[DFT-r2SCAN] BaSr2In2 in P4/mbm: absorption of a small sphere in water (400 to 700 nm) = 46 μm²/μm³, absorption of a small sphere in water (700 to 1350 nm) = 5.3 μm²/μm³
[DFT-r2SCAN] NiAl6 in Cmcm: absorption of a small sphere in water (400 to 700 nm) = 7.4 μm²/μm³, absorption of a small sphere in water (700 to 1350 nm) = 1.5 μm²/μm³
[DFT-r2SCAN] PtAgIn4 in P4/mmm: absorption of a small sphere in water (400 to 700 nm) = 13 μm²/μm³, absorption of a small sphere in water (700 to 1350 nm) = 3.8 μm²/μm³
[DFT-r2SCAN] Pt3Ag7 in C2/m: absorption of a small sphere in water (400 to 700 nm) = 22 μm²/μm³, absorption of a small sphere in water (700 to 1350 nm) = 5.3 μm²/μm³
[DFT-r2SCAN] LaMgNi2Ge2 in P-3m1: absorption of a small sphere in water (400 to 700 nm) = 19 μm²/μm³, absorption of a small sphere in water (700 to 1350 nm) = 8.9 μm²/μm³
[DFT-r2SCAN] Zr5Zn in Cmmm: absorption of a small sphere in water (400 to 700 nm) = 14 μm²/μm³, absorption of a small sphere in water (700 to 1350 nm) = 3.8 μm²/μm³
[DFT-r2SCAN] MgHf6In in P4/mmm: absorption of a small sphere in water (400 to 700 nm) = 16 μm²/μm³, absorption of a small sphere in water (700 to 1350 nm) = 4.1 μm²/μm³
[DFT-r2SCAN] Ni2RhZn in Cmmm: absorption of a small sphere in water (400 to 700 nm) = 16 μm²/μm³, absorption of a small sphere in water (700 to 1350 nm) = 3.4 μm²/μm³
[DFT-r2SCAN] RhPtCuSn in F-43m: absorption of a small sphere in water (400 to 700 nm) = 21 μm²/μm³, absorption of a small sphere in water (700 to 1350 nm) = 6.9 μm²/μm³
[DFT-r2SCAN] Ca2Pt3Au4 in Fmmm: absorption of a small sphere in water (400 to 700 nm) = 18 μm²/μm³, absorption of a small sphere in water (700 to 1350 nm) = 4.6 μm²/μm³
[DFT-r2SCAN] SrIr2GaSn in P4/nmm: absorption of a small sphere in water (400 to 700 nm) = 19 μm²/μm³, absorption of a small sphere in water (700 to 1350 nm) = 5.6 μm²/μm³
[DFT-r2SCAN] Y2Ir3CuSi4 in P-4m2: absorption of a small sphere in water (400 to 700 nm) = 26 μm²/μm³, absorption of a small sphere in water (700 to 1350 nm) = 4.7 μm²/μm³
[DFT-r2SCAN] Ta5NbC6 in C2/m: absorption of a small sphere in water (400 to 700 nm) = 28 μm²/μm³, absorption of a small sphere in water (700 to 1350 nm) = 3.6 μm²/μm³
[DFT-r2SCAN] W3Ni2N in P4_132: absorption of a small sphere in water (400 to 700 nm) = 9.7 μm²/μm³, absorption of a small sphere in water (700 to 1350 nm) = 3.3 μm²/μm³
[DFT-r2SCAN] Sc8Ge3SeS4 in R-3m: absorption of a small sphere in water (400 to 700 nm) = 18 μm²/μm³, absorption of a small sphere in water (700 to 1350 nm) = 8.4 μm²/μm³
[DFT-r2SCAN] TiTa5Nb2 in I4/mmm: absorption of a small sphere in water (400 to 700 nm) = 18 μm²/μm³, absorption of a small sphere in water (700 to 1350 nm) = 3.6 μm²/μm³
[DFT-r2SCAN] Cu3SbS2 in C2/m: absorption of a small sphere in water (400 to 700 nm) = 24 μm²/μm³, absorption of a small sphere in water (700 to 1350 nm) = 11 μm²/μm³
[DFT-r2SCAN] Y3Au4Sn2Si2 in Immm: absorption of a small sphere in water (400 to 700 nm) = 13 μm²/μm³, absorption of a small sphere in water (700 to 1350 nm) = 4.7 μm²/μm³
[DFT-r2SCAN] SrNiAs in P6_3/mmc: absorption of a small sphere in water (400 to 700 nm) = 30 μm²/μm³, absorption of a small sphere in water (700 to 1350 nm) = 6.5 μm²/μm³
[DFT-r2SCAN] Zr8Sb in I4/mmm: absorption of a small sphere in water (400 to 700 nm) = 14 μm²/μm³, absorption of a small sphere in water (700 to 1350 nm) = 4.4 μm²/μm³
[DFT-r2SCAN] Sc5P4S in I4/m: absorption of a small sphere in water (400 to 700 nm) = 12 μm²/μm³, absorption of a small sphere in water (700 to 1350 nm) = 6.7 μm²/μm³
[DFT-r2SCAN] TaNb12Sn3 in Pmmm: absorption of a small sphere in water (400 to 700 nm) = 12 μm²/μm³, absorption of a small sphere in water (700 to 1350 nm) = 3.7 μm²/μm³
[DFT-r2SCAN] Mg2Ir2Ga in Immm: absorption of a small sphere in water (400 to 700 nm) = 20 μm²/μm³, absorption of a small sphere in water (700 to 1350 nm) = 4.7 μm²/μm³
[DFT-r2SCAN] TiMnCo2Ir2Ga2 in P-4m2: absorption of a small sphere in water (400 to 700 nm) = 7.6 μm²/μm³, absorption of a small sphere in water (700 to 1350 nm) = 3.2 μm²/μm³